First-principles data

Ga6P2As3Sb (space group P-4m2) was studied in AK13, where its calculated smallest direct gap equals 1.255 eV.
Within LAK, In6NPSb4 (space group Pmm2) (remark: doubtful: it includes the strain energy of another functional's geometry) is found to have an E_form of -0.18 eV/atom.
Within GGA-PBEsol, orthorhombic lanthanum lutetium oxide is found to have a lowest ω_opt(Γ) (< 0 if imaginary) of 71.48 cm^-1.
Hf2Al (space group P-62m) was studied in r²SCAN, where its atomic volume equals 20.2 Å³ per atom.